Calculated properties

| compound | space group | case | functional | remark | result |
|---|---|---|---|---|---|
| InAl3P3As | Pmm2, #25 | neutral P antisite on the As site, 64-atom supercell, elemental reference states | LDA | doubtful: it includes the strain energy of another functional's geometry | energy of formation -0.2 eV |
| FrCrSe2 | - | (11-20)-cut slab, ca. 8 Å thick, in the ordered crystal's own setting, outermost Fr sites occupied by Na | PBEsol | - | highest spin magnetic moment among all atomic sites 3.033 μ_B |
| Ta2WGe6 | C222 | (001) surface, 13.4 Å film | MACE-MPA-0 (machine-learned potential) | - | surface energy per unit area 1.4 J/m2 |
| TaTi5C4Si2 | P-3m1, #164 | neutral vacant Ta site, 48-atom supercell | HISS | - | electronic DOS in a window of about ±0.4 eV centered on the Fermi energy 0.241 states/eV per atom |
| ScTeS | Cmcm, #63 | Cl-for-Te substitution, 1 of 12 replaced | r2SCAN | - | energy of substitution -1.7 eV |
| Sr4Ca3Au2 | C2/m | (010) surface, 4.1 Å film | BEEF-vdW | - | WF 2.7 eV |
| Ga3NAs2 | C2221, #20 | neutral vacant N site, 24-atom supercell | LDA | - | computed gap between the highest occupied and lowest unoccupied levels 0.000 eV |
| In2AlN2As | P3m1, #156 | - | r2SCAN+SOC | - | electronic DOS in a window of about ±0.4 eV centered on the Fermi energy 0.074 states/eV per atom |
| InSbS | C2/m, #12 | nanosheet, thickness of 4 layers | mTASK | - | m_e* 0.31 mₑ |
| W3Mo2Si10 | I4/mmm, #139 | - | r2SCAN | - | lattice parameter along the a axis 3.208 Å; c-axis length 39.04 Å |
| Mg2Pb4S3Se3 | P1, #1 | Cl-for-S substitution (site 2 of 3), 1 of 6 replaced | PBEsol | - | energy of substitution -0.1 eV |
| Nb3Rh | Pm-3n | Sn substituting for Rh, 1 in 8 | PBEsol | - | electronic DOS in a window of about ±0.4 eV centered on the Fermi energy 0.930 states/eV per atom |
| Co3AuSn2 | P-3m1 | (10-10) surface, 11.2 Å film | PBEsol | - | net magnetic moment μ 0.4 μB/atom |
| Au5Ag6Cu | Immm, #71 | - | PBEsol | - | atomic volume 16 Å3/atom |
| YbZn11 | I41/amd, #141 | neutral Yb antisite on the Zn site (site 2 of 3), 24-atom supercell | r2SCAN+SOC | - | electronic DOS in a window of about ±0.4 eV centered on the Fermi energy 1.249 states/eV per atom |
| CaFeIrP2 | I-4m2 | (100) surface, 5.8 Å film | PBEsol | doubtful: the cells may differ in a second way, such as a distortion that only some of them made, so their differences needn't come from the stated change | WF 4.2 eV |
| MnCoGe(001) slab | Pnma, #62 | 10.5 Å thick film | HSE06 | - | electronic DOS in a window of about ±0.2 eV centered on the Fermi energy 0.295 states/eV per atom; degree of spin polarisation around E_F 21.20 %; highest spin magnetic moment among all atomic sites 3.922 μ_B |
| Se3S | P1, #1 | - | r2SCAN+D3(BJ) | - | atomic volume 28 Å3/atom |
| BaFeS2O8 | P-3, #147 | - | HSE06 | doubtful | computed largest eigenvalue gap in the neighborhood of the Fermi level 3.895 eV |
| Ti5Co4Pd | P4/mmm, #123 | neutral vacant Co site (site 1 of 2), 40-atom supercell | r2SCAN | doubtful | electronic DOS in a window of about ±0.4 eV centered on the Fermi energy 0.776 states/eV per atom; total spin moment per cell 12.11 μ_B |
| TaNbV2O10 | P1, #1 | neutral vacant vanadium site (5-fold site), 28-atom supercell | r2SCAN | doubtful | computed largest eigenvalue gap in the neighborhood of the Fermi level 1.157 eV; computed gap between the highest occupied and lowest unoccupied levels 1.063 eV |
| CoNi4Cu5(100) slab | C2/m, #12 | 18.6 Å thick film | MACE-MPA-0 (machine-learned potential) | - | surface energy per unit area 1.9 J/m2 |
| Hf2ZrVSe8 | P2/m, #10 | Ti-for-Hf substitution (site 1 of 2), 1 of 4 replaced | HSEsol | - | total spin moment per cell 2.004 μ_B; highest spin magnetic moment among all atomic sites 1.506 μ_B |
| V2MoB4 | Immm, #71 | - | r2SCAN | - | lattice parameter along the a axis 3.009 Å; b-axis lattice constant 3.088 Å; c-axis length 13.32 Å; D_calc 6.470 g/cm^3; average nearest-neighbor distance 1.986 Å; min. internuclear distance 1.786 Å |
| Cs2MnBr6(110) slab | Fm-3m, #225 | 11.2 Å thick film | HSE06 | - | surface energy per unit area 0.1 J/m2 |
| La8Si5As | I-4, #82 | neutral As antisite on the Si site (site 1 of 2), 28-atom supercell | r2SCAN | - | average nearest-neighbor outward relaxation at the defect site 0.013 Å; displacement d_max of the most displaced host atom 0.022 Å |
| TaFeTe2 | P3m1 | sheet, 1 layer | optB86b-vdW | doubtful | WF 4.5 eV |
| hexagonal Pd2Si | - | - | PBEsol | - | electronic DOS in a window of about ±0.4 eV centered on the Fermi energy 0.227 states/eV per atom |
| InGaAl2Sb4 | Amm2, #38 | neutral vacant Sb site (site 2 of 6), 32-atom supercell, elemental reference states | r2SCAN+D4 | - | energy of formation 3.2 eV |
| akimotoite (MgSiO3) | R-3, #148 | Cr-for-Si substitution, 1 of 8 replaced | PBEsol+SOC | doubtful: the run may have ended in a false, metastable or unconverged electronic or spin state | largest magnitude of the atomic orbital moment μ_L 0.456 μ_B |
| BaSc2HfO6 | Pmc21 | - | MACE-MPA-0 (machine-learned potential) | - | formation energy -3.4 eV atom⁻¹ |
| BaI4 | P-1, #2 | - | PBEsol | - | Debye temperature (elastic) 98.06 K |